DFT results

Si(nPr)Cl3 adsorbed on bare Cu(111), coverage 1.14 per nm², intact by vdW-DF2 (remark: the same calculation in r2SCAN+rVV10 missed its lab check; at best metastable, as a reacted form is lower in r2SCAN+rVV10) -> adsorption energy (negative if bound) -0.54 eV